First-principles data

| Compound | Case | Method | Remark | Surface stress along the 5.11 Å cell edge (tensile positive) [N/m] | Tension-positive surface stress at right angles to the cell's 5.11 Å side [N/m] | Magnitude of the shear component of the surface stress along the 5.11 Å axis [N/m] |
|---|---|---|---|---|---|---|
| free-standing (001) slab of monoclinic (P21/c) Hf0.5Zr0.5O2 with 6 cation layers | hafnium planes alternating with zirconium planes, each surface having 1 oxygen atom(s) per 27 Å² cell replaced with 2 fluorine atoms apiece | r²SCAN+rVV10 | not checked against measurements | 1.21 | 0.48 | 1.17 |